transition-state theory on optB88-vdW//r2SCAN+rVV10 gives the reaction Ru(acac)2(CO)2 → Ru(acac)2(CO)* + CO (Ru(acac)2(CO)2 = bis(acetylacetonato)dicarbonylruthenium) at a full inhibitor layer of acetic acid (bound by AcOH + OH* → C2H3O2* + H2O; 3.4 per nm²), less one molecule per cell, on amorphous SiO₂ with 4.1 OH/nm² (lateral cell area 1.45 nm², under 10 Pa of gas) (remark: not checked against measurements; one patch of a glass that a learned potential made; the slab has a lower form; with estimated vibrations) a log10(k/s⁻¹) from the adsorbed state at 250 °C of -8.7.